crystal, symmetry, functional, calculated band gap [eV]
InAl2BS6, P3_1, HSE06, 3.10
MgGa2GeO6, P-1, r²SCAN, 3.05
Sc2Ge2TeF13, P-1, HSE06, 0.25
K2Na7Sb3, P63/mmc, HSEsol, 0.98